rutile SnO2 [P42/mnm], Mg on Sn's site, charge -1, 1 unpaired electron, no free-carrier scattering, 1e20 defects/cm³; r²SCAN + T-matrix and Boltzmann transport (remark: this method missed its lab check on dopants that give free carriers; leaves out scattering by the defect's spin or reorientation; the change in the bonds probably reaches beyond the atoms calculated; sensitive to a small gap between the defect's levels); mean rate of pure mass-difference scattering of phonons by defects at 1.5 THz 0.45 ns⁻¹; mean rate of pure mass-difference scattering of phonons by defects at 2 THz 1.4 ns⁻¹; mean rate of pure mass-difference scattering of phonons by defects at 3 THz 7.8 ns⁻¹; mean rate of pure mass-difference scattering of phonons by defects at 4 THz 28 ns⁻¹; mean rate of pure mass-difference scattering of phonons by defects at 6 THz 60 ns⁻¹; mean rate of pure mass-difference scattering of phonons by defects at 8 THz 39 ns⁻¹
IGZO [R3m, rhombohedral], Sb substituting for Zn (SbZn), ordered approximant, q = +2 defect with 1 unpaired e⁻, 1E20 defects/cc, free-carrier scattering not included; PBEsol (partly with r²SCAN force constants) + T-matrix and Boltzmann transport (remark: the same calculation in r2SCAN missed its lab check on dopants that give free carriers; leaves out scattering by the defect's spin or reorientation; the real, disordered material conducts heat much less well); mean rate of pure mass-difference scattering of phonons by defects at 0.5 THz 0.0045 ns⁻¹; mean rate of pure mass-difference scattering of phonons by defects at 1 THz 0.088 ns⁻¹; mean rate of pure mass-difference scattering of phonons by defects at 1.5 THz 0.66 ns⁻¹; mean rate of pure mass-difference scattering of phonons by defects at 2 THz 4.5 ns⁻¹; mean rate of pure mass-difference scattering of phonons by defects at 3 THz 38 ns⁻¹; mean rate of pure mass-difference scattering of phonons by defects at 4 THz 30 ns⁻¹
monoclinic gallia, Pb substituting for Ga (PbGa), octahedral Ga site, +1 charge state, free-carrier scattering neglected, defect concentration 1×10²⁰ cm⁻³; HSE06 (partly with r²SCAN force constants) + T-matrix and Boltzmann transport (remark: the same calculation in r2SCAN missed its lab check on dopants that give free carriers; the longest shear waves are probably too slow); mean rate of pure mass-difference scattering of phonons by defects at 1 THz 0.38 ns⁻¹
wurtzite GaN [P63mc], Re on Ga's site, charge +2, 2 unpaired electrons, no free-carrier scattering, 1e20 defects/cm³; HSE06 (partly with r²SCAN force constants) + T-matrix and Boltzmann transport (remark: the same calculation in r2SCAN missed its lab check on dopants that give free carriers; leaves out scattering by the defect's spin or reorientation; from a small supercell, whose images affect the defect strongly); mean rate of pure mass-difference scattering of phonons by defects at 1 THz 0.14 ns⁻¹; mean rate of pure mass-difference scattering of phonons by defects at 1.5 THz 0.86 ns⁻¹; mean rate of pure mass-difference scattering of phonons by defects at 2 THz 3.8 ns⁻¹; mean rate of pure mass-difference scattering of phonons by defects at 3 THz 72 ns⁻¹; mean rate of pure mass-difference scattering of phonons by defects at 4 THz 89 ns⁻¹; mean rate of pure mass-difference scattering of phonons by defects at 6 THz 34 ns⁻¹